| formula | symmetry | case | method | remark | result | observed |
|---|---|---|---|---|---|---|
| AuCoHf₂ | P2₁/m | - | MS-PBEl | doubtful: it includes the strain energy of another functional's geometry | E_f -0.51 eV atom⁻¹ | - |
| aluminum niobate (AlNbO₄) | P2 | - | MACE-MPA-0 (machine-learned potential) | - | incompressibility 18 GPa | - |
| aluminum chloride (AlCl₃) | R3̄ | isolated sheet, thickness 1 layer | r2SCAN+rVV10 | doubtful | reciprocal of the direction-averaged inverse hole effective mass 1.907 m_e | - |
| Al₂In₃PSb₄ (112̄0) | R3m | 4.4 Å thin film | HSE12s | - | computed energy band gap 1.95 eV | - |
| Hf5NbRu4 | P4/mmm | - | DFT (PBEsol) | - | E_f -0.59 eV atom⁻¹ | - |
| Sn₄In₃TlTi₄ | Cm | - | PET-OMat-S (machine-learned potential) | - | VRH shear modulus G 36.90 GPa; Hill-averaged Young's modulus 95.45 GPa; highest phonon frequency at q = 0 for the cell used in the calculation 208.4 cm-1; Poisson's ratio (Voigt–Reuss–Hill average) 0.293; polycrystalline P-wave velocity 4.008 km s⁻¹; speed of sound (shear waves, polycrystal) 2.167 km s⁻¹ | - |
| CoNb (001) | Pnma | 10.0 Å thin film | PET-OMat-S (machine-learned potential) | - | surface formation energy 2.18 J/m2 | - |
| Nb₂FeTe₅S | Cm | - | rVV10 | - | mean S–neighbor distance (3 nearest neighbors) 2.573 Å; mean Te–neighbor distance (3 nearest neighbors) 2.809 Å | - |
| Sc4MgZnGa2 | P4/mmm | - | PET-OMat-S (machine-learned potential) | - | volume 19.6 Å³ per atom | - |
| Cu₂SrSiS₄ | I4̄2m | Ge substitutional on Si (GeSi), site fraction 1/4 | r2SCAN+D3(BJ)-ATM | - | computed largest gap near EF 1.354 eV; computed ε(lowest unoccupied) − ε(highest occupied) 1.354 eV | undoped Cu2SrSiS4 (trigonal): band gap = 3.4 eV |
| CuSn2 | Fm-3m | Sb substituting for Sn, 1 in 16 | DFT (PBEsol) | doubtful | electronic density of states near the Fermi level (within about 0.4 eV) 0.473 states/eV per atom | - |
| Al₅Ga₂Ca₂ | P4/mmm | Si substitutional on Ga (SiGa), site fraction 1/8 | DFT (r2SCAN) | - | electronic density of states near the Fermi level (within about 0.4 eV) 0.306 states/eV per atom | - |
| zinc aluminate spinel | - | Rh substitutional on Zn (RhZn), site fraction 1/8 | DFT (r2SCAN) | - | net spin magnetic moment per cell 3 Bohr magnetons; largest on-site spin moment 2.223 Bohr magnetons | - |
| Zr₄BN₂ | Cmcm | C substitutional on N (CN), site fraction 1/12 | DFT (r2SCAN) | - | substitutional energy 1.89 eV | - |
| MnCoSn4 | C2/m | Ni substituting for Co, 1 in 4 | DFT (r2SCAN) | doubtful | electronic density of states near the Fermi level (within about 0.4 eV) 0.431 states/eV per atom; spin polarization near the Fermi level 5.13 %; net spin magnetic moment per cell 0.519 Bohr magnetons; largest on-site spin moment 3.940 Bohr magnetons | - |
| CoAuK₂O₄ | Amm2 | - | HISS | - | net magnetization 0.25 μ_B/atom | - |
| ScTe | P63/mmc | Cu substituting for Sc, 1 in 16 | optB88-vdW | - | electronic density of states near the Fermi level (within about 0.4 eV) 0.656 states/eV per atom | - |
| Mn2CoNi3Au2N | Fmm2 | - | optB88-vdW | - | net magnetization 0.91 μ_B/atom | - |
| Ti₂CPb | C2/m | - | DFT (r2SCAN) | - | Debye temperature (elastic) 351.6 K | - |
| CoNiCu3 | - | (11-20) film, about 7 Å thick, with Ru for the outermost Co | DFT (PBEsol) | - | electronic density of states near the Fermi level (within about 0.2 eV) 0.839 states/eV per atom; spin polarization near the Fermi level -40.93 %; largest on-site spin moment 1.636 Bohr magnetons | - |
| Rh₃Ti₂ | - | film with its surfaces parallel to the (001) planes, approximately 8 Å thick, with Ni on the outermost Rh sites | r2SCAN+SOC | - | electronic density of states near the Fermi level (within about 0.2 eV) 1.176 states/eV per atom | - |
| vanadium(III) oxyfluoride (VOF) | Pnma | (100) slab, 10.5 Å thin film | DFT-LDA | - | E_vac − EF 4.49 eV | - |
| Zn₃Cd₂S₄Se (100) | Imm2 | 5.9 Å thin film | hybrid DFT (HSE06) | - | CBM depth below vacuum 3.57 eV | - |
| Au₂Ba₃Ge₄ (110) | C2/m | 8.3 Å thin film | DFT (PBEsol) | - | computed energy band gap 0.00 eV | - |
| IrPdV₁₄ | Pm3̄m | - | DFT-LDA | doubtful: the average over energy may be far from the value at the Fermi level itself, and can even change the other way | electronic density of states near the Fermi level (within about 0.4 eV) 1.208 states/eV per atom | - |
| Ir₄FeY₂P₃ | P4̄m2 | Cr substitutional on Fe (CrFe), site fraction 1/4 | DFT (PBEsol) | doubtful | electronic density of states near the Fermi level (within about 0.4 eV) 0.386 states/eV per atom; spin polarization near the Fermi level -3.25 %; net spin magnetic moment per cell 4.981 Bohr magnetons; largest on-site spin moment 2.218 Bohr magnetons | - |
| double perovskite strontium cobalt tungstate (100) | I4/m | 11.0 Å thin film | DFT (r2SCAN) | not the ground state | ionization energy 4.40 eV | - |
| Ag₃Pd₁₃ | Amm2 | - | HSEsol | - | electronic density of states near the Fermi level (within about 0.4 eV) 0.979 states/eV per atom | - |
| TiNb5Ge3 | R3 | - | hybrid DFT (HSE06) | - | computed energy band gap 0.00 eV | - |
| ordered CdS₀.₇₅Se₀.₂₅ | P4̄m2 | In substitutional on Cd (InCd) (next to 2 S and 2 Se), site fraction 1/16 | hybrid DFT (HSE06) | - | computed largest gap near EF 1.636 eV; computed ε(lowest unoccupied) − ε(highest occupied) 0.000 eV | - |
| Cu₂Y₂Te | P6̄m2 | Fe substitutional on Cu (FeCu) (site 2 of 2), site fraction 1/12 | PET-OMat-S (machine-learned potential) | - | substitutional energy 0.67 eV | - |
| NaCd2InS4 | I-42m | neutral Na-on-In antisite, 32-atom cell | hybrid DFT (HSE06) | doubtful | net spin magnetic moment per cell 0.250 Bohr magnetons; largest on-site spin moment 0.077 Bohr magnetons | - |